Computed values

According to HSE06, anti-rutile Ti2N (under biaxial strain of -3% in the (110) plane) has a theoretical bandgap energy of 0.00 eV.